Computed values

With r2SCAN, we obtain for ZrIn₂Br₆ in P4/mnc a net magnetic moment of 0.00 μB/atom.
With PBE, we obtain for NaOCN in Fdd2 a net magnetic moment of 0.00 μB/atom.
Calculations on Tc₂ThO₆ in R32 with r2SCAN yield a net magnetic moment of 0.00 μB/atom.
Calculations on V₃O₂ in P2₁/m with r2SCAN yield a net magnetic moment of 0.00 μB/atom.
Calculations on OsPtBa₂N₂ in P3̄m1 with r2SCAN+rVV10 yield a net magnetic moment of 0.00 μB/atom.
Calculations on ZnRbSb in P2₁3 with r2SCAN yield a net magnetic moment of 0.00 μB/atom.
With r2SCAN, we obtain for SnVTi in I4mm a net magnetic moment of 0.33 μB/atom.
Calculations on Rb3CuO3 in P-62m with r2SCAN yield a net magnetic moment of 0.00 μB/atom.
With r2SCAN, we obtain for NaVW2O8 in P2 a net magnetic moment of 0.00 μB/atom.
Calculations on BeIrTa in Pnma with PBE yield a net magnetic moment of 0.00 μB/atom.
Calculations on SnY₂CaTe₂ in P3̄m1 with r2SCAN yield a net magnetic moment of 0.00 μB/atom.
With PBE, we obtain for NaNdC₂O₆ in Pmc2₁ (remark: 4f moments left out) a net magnetic moment of 0.00 μB/atom.
With r2SCAN, we obtain for ZnSiAs₂ in P4̄m2 a net magnetic moment of 0.00 μB/atom.
Calculations on WSF₄ in Pca2₁ with r2SCAN+U+rVV10 yield a net magnetic moment of 0.00 μB/atom.
Calculations on BaTl₃Cl₅ in I4/mmm with r2SCAN yield a net magnetic moment of 0.00 μB/atom.
Calculations on Cr₂SI₂ in Fddd with r2SCAN+rVV10 yield a net magnetic moment of 1.60 μB/atom.